DFT results

r²SCAN+rVV10 gives a Mg adatom on Pt(111) (remark: the program warned about an electronic state) an adatom–Pt bond length (shortest) at the lowest-barrier diffusion transition state of 2.47 Å, an elevation above the unadsorbed surface's outermost atom at the activated state of the easiest hop of 1.97 Å, a Bader partial charge at the lowest-barrier hop's transition state of 1.46 e and a magnitude of the adatom's Hirshfeld spin moment at the transition state of the lowest-barrier hop of 0.00 μB.